NbW3C2N2 (Pmm2), +1% biaxial strain in the (001) plane by GGA-PBEsol => atomic volume 10.5 A^3/atom
Hf2ZrO6 (Immm) by SevenNet-0 (machine-learned potential) => atomic volume 11.0 A^3/atom
PbSiCSn (P3m1) by r²SCAN => electronic density of states near the Fermi level (within about 0.2 eV) 0.275 states/eV per atom
Sr2MgMoO6 (strontium magnesium molybdate) (I4/m), +1.2% uniaxial strain along [100] by GGA-PBEsol (remark: without LO-TO splitting) => maximum zone-center phonon frequency (no LO-TO splitting) 804 1/cm